{"compound": "(100) surface of HfF4", "system": "reaction Hf* + 4 F* + 3 NH3(g) → Hf vacancy + HfF(NH2)3(g) + 3 HF(g) at a top Hf atom (originally bonded to 6 F), 1.52 nm² slab cell", "method": "rev-vdW-DF2//r2SCAN+rVV10", "remark": "r2SCAN+rVV10 missed its lab check on which materials etch", "ΔE_overall per atom removed [eV]": 6.24}
{"compound": "p(2×1)-O/Mo(110) (0.5 ML, threefold hollow)", "system": "C atom (bonded to 3 H and N; one of 8 alike) of intact adsorbed Ti(NMe2)4, surface coverage 0.89 nm⁻²", "method": "RPBE ΔSCF on r2SCAN+rVV10 geometries", "remark": "its lab check passed, but had no case like this; at best metastable, as a reacted form is lower", "C 1s core-level binding energy relative to E_F (calibrated against one experimental peak) [eV]": 285.08}